Computed values

| compound | symmetry | case | theory | electronic DOS in a window of about ±0.2 eV centered on the Fermi energy [states/eV per atom] | Fermi-surface average of v_F [10⁵ m/s] |
|---|---|---|---|---|---|
| ordered Hf0.5Zr0.5N | No. 123 | cell parameters taken from HfTiN2 | DFT-PBE | 0.274 | 11.02 |